Simulation summary

According to r2SCAN, the (100) face of cubic MgZr2O2N2 (No. 216) has a γ_surf of 1.3 J/m².
According to r2SCAN, the (101) face of orthorhombic LiAlW2N4 (No. 58) has a γ_surf of 2.7 J/m².